Simulation summary

DFT-r2SCAN predicts that an added Al atom (bonded to 4 O at 1.77 to 1.82 Å; 2.8 Å into the monoclinic HfO2(001) from the electrode's outer plane) at Al on Hf's site (2.8 Å into the monoclinic HfO2(001) from the electrode's outer plane) in a stack of monoclinic-phase HfO$_2$(001) capacitor with Ti$_3$AlC(001) electrodes (remark: one small model of the interface; the stack's own moments are left out) has a q$_{Bader}$(Al) in the ground state of 2.58 e and a number of extra electrons on the core-ionised atom in bands within approximately 1 eV of the Fermi level of 0.04.

r2SCAN on r2SCAN+rVV10 geometries predicts that a surface Al atom (bonded to 5 O, and to O of the adsorbate; 0.9 Å below the adsorbate-free surface's top heavy atom) beside the adsorbed product of the step OH* + MeSO3H → O3SMe* + H2O on hydroxylated α-Al$_2$O$_3$(0001) (15.3 bridging OH/nm²) (surface coverage 0.73 nm⁻²) (remark: the product may have lower forms) has a ground-state q$_{Bader}$(Al) of 2.51 e and a Bader charge on core-ionised Al, counting the hole's positive charge of 2.99 e.

DFT-r2SCAN gives aluminum at an interstitial site in hexagonal NbN (niobium nitride) in P$\bar{6}$m2, no. 187 an Al Bader charge of 1.66 e, a magnetic moment on the Al atom of 0.0 μB, a defect relaxation volume of 15.4 Å^3 and a closest Al-N contact of 1.80 Å.

DFT-r2SCAN predicts that Al on C's site at the single Shockley stacking fault (4,2) on (0001) in SiC in P63mc (6H polytype, Zhdanov numbers counted towards the Si face, charge -1) has a Bader charge of Al at the site nearest the fault plane of 2.06 e, a nearest-neighbour distance of Al at the site closest to the fault plane of 2.179 Å, a Q$_{Bader}$(Al), far from the fault of 2.06 e and a nearest-neighbor distance of Al far from the fault of 2.179 Å.

r2SCAN on r2SCAN+rVV10 geometries predicts that an Al atom (in C4H10Al; bonded to 2 C, and to 4 Mo of the surface) of reacted AlEt3 (split into C4H10Al (on Mo) and C2H5 (on Mo)) on bare Mo(110) (coverage 0.89 per nm²) (remark: other products may be lower) has a ground-state q$_{Bader}$(Al) of 1.57 e, a Bader charge on core-ionised Al, counting the hole's positive charge of 0.74 e and an adsorbate's uptake of Bader electrons in response to core ionisation (overstates the charge transfer) of 1.54.

DFT-r2SCAN predicts that the nitrogen–sulfur complex ($\mathrm{N_{i}}$–$\mathrm{S_{N}}$) in AlN (aluminum nitride) (q = 0) has a q$_{Bader}$(Al) averaged over 2 atoms 4.8 Å from the defect center of 2.40 e.

DFT-r2SCAN predicts that migration of the aluminum interstitial in hexagonal MoC (molybdenum monocarbide) in P$\bar{6}$m2, no. 187 has an aluminum Bader net charge in the minimum-energy state of 2.11 e, a μ(Al) in the lowest-energy state of 0.0 μB, a relaxation volume in the lowest-energy state of 14.4 Å^3, a nearest aluminum-carbon separation in the lowest-energy state of 1.84 Å and a nearest aluminum-molybdenum separation in the lowest-energy state of 2.32 Å.

r2SCAN on r2SCAN+rVV10 geometries predicts that an Al atom (in C2H6Al; bonded to 2 C, and to Cl of the surface) of reacted AlMe3 (split into C2H6AlCl (with Cl from the slab, with no bond to the surface) and CH3 (on Si)) on Cl-terminated Si(100)-(2×1) (one Cl per dimer atom) (surface coverage 0.85 nm⁻²) (remark: other products may be lower) has a ground-state q$_{Bader}$(Al) of 2.27 e, a Bader charge on core-ionised Al, counting the hole's positive charge of 2.30 e and an adsorbate's uptake of Bader electrons in response to core ionisation (overstates the charge transfer) of 0.34.

rev-vdW-DF2 predicts that single Al atom on freestanding monolayer 1H-TaS$_2$ with an O_S substitutional defect in the upper face (as-landed position, atom supplied from below) has a net Bader charge of Al of 1.49 e, a μ_Al (Hirshfeld) of 0.57 μB, a total magnetization of 1.04 μB, a shortest Al–S distance d$_{min}$ of 2.35 Å and a shortest Al–Ta distance d$_{min}$ of 3.00 Å.

r2SCAN on r2SCAN+rVV10 geometries predicts that a surface Al atom (bonded to 6 Ni and 4 Al, and to F of the adsorbate; 0.1 Å above the adsorbate-free surface's top heavy atom; Al-Ni 2.46 to 2.65 Å, Al-Al 2.75 to 2.99 Å, Al-adsorbate F 1.87 Å; one of 2 alike) beside reacted SF6 (split into F3S (on Ni) and 3 × F (on Al)) on bare, unpassivated (110) NiAl (surface coverage 1.08 nm⁻²) (remark: other products may be lower) has a ground-state q$_{Bader}$(Al) of 1.78 e and a Bader charge on core-ionised Al, counting the hole's positive charge of 0.41 e.

DFT-r2SCAN predicts that aluminum diffusion by exchange with a vacancy in cubic HfN (hafnium nitride) in Fm$\bar{3}$m, no. 225 (substitutional on the Hf site, paired with V_Hf) has a net Bader charge of the Al atom in the transition state of 2.43 e, a m_Al at the TS of 0.0 μB, a transition-state relaxation volume of 1.1 Å^3 and a nearest aluminum-nitrogen distance at the transition state of 1.89 Å.

r2SCAN on r2SCAN+rVV10 geometries gives a surface Al atom (bonded to 11 Al, and to Mo of the adsorbate; 2.3 Å below the adsorbate-free surface's top heavy atom; one of 2 alike) beside the adsorbed product of the step MoO2Cl* → MoO2* + Cl* (earlier: MoO2Cl2 dissociates at its bond to Cl) on adsorbate-free Al (111) facet (surface coverage 0.91 nm⁻²) (remark: the product may have lower forms) a ground-state q$_{Bader}$(Al) of 0.51 e, a Bader charge on core-ionised Al, counting the hole's positive charge of -1.51 e and an initial-state ΔBE(Al 2p3/2) range across like atoms (max − min) of 0.11 eV.

DFT-r2SCAN gives the vacancy–aluminum complex ($\mathrm{V_{O}}$–$\mathrm{Al_{Zr}}$) in monoclinic zirconium dioxide in P2$_1$/c, no. 14 (charge -1, on the O site with 4 Zr at 2.15 to 2.27 Å, atom: Al with 5 O at 1.85 to 2.01 Å, part of the defect) (remark: the vacancy's electrons may be shared out unevenly) an Al Bader charge q (ground state) of 2.49 e.

r2SCAN on r2SCAN+rVV10 geometries gives a surface Al atom (bonded to 6 Ru and 4 Al, and to Ta of the adsorbate; level with the adsorbate-free surface's top heavy atom; one of 2 alike) beside reacted TaCl5 (split into Cl4Ta (on Al and Ru) and Cl (on Al and Ru)) on bare, unpassivated (110) RuAl (surface coverage 1.00 nm⁻²) (remark: other products may be lower) a ground-state q$_{Bader}$(Al) of 1.82 e and a Bader charge on core-ionised Al, counting the hole's positive charge of 0.36 e.

DFT-r2SCAN gives Al migration by the vacancy mechanism in Nb in Im-3m (on Nb's site, paired with a vacancy of Nb) a net Bader charge of the Al atom in the transition state of -0.09 e, a m_Al at the TS of 0.0 μB, a transition-state relaxation volume of -8.9 Å^3 and a nearest aluminum-niobium distance at the transition state of 2.80 Å.

DFT-r2SCAN gives substitutional Al solute on the Re site at the (0001) deformation fault (I2) in hexagonal Re (rhenium) in P6$_3$/mmc, no. 194 a Bader charge of Al at the site nearest the fault plane of 1.97 e, a nearest-neighbour distance of Al at the site closest to the fault plane of 2.77 Å, a Q$_{Bader}$(Al), far from the fault of 1.98 e, a nearest-neighbor distance of Al far from the fault of 2.754 Å and a relaxation volume at a bulk-like site far from the fault plane of -0.1 Å^3.